First-principles data

InGaZnO<sub>4</sub> with an amorphous structure, In atom (with a share of the trapped electrons; neighbours O at 2.10, 2.13, 2.15 and 2.20 Å; nearest metal Ga at 2.97 Å; 3.29 Å from the defect) at interstitial H (charge -1; as a hydroxyl; nearest metals Zn at 2.4 Å, Ga at 2.4 Å, Zn at 2.7 Å, In at 3.1 Å and In at 3.3 Å) by LAK ΔSCF on r2SCAN geometries (remark: not checked against measurements; a learned potential made the glass; metals trap two of the electrons, and in HSE06 such forms are almost never as stable as charge +1; includes a lasting rearrangement of the glass; without the cell's charged background, about 0.2 eV higher per unit of positive charge) → In 3d core-level binding energy shift relative to the In average in the defect-free film -0.32 eV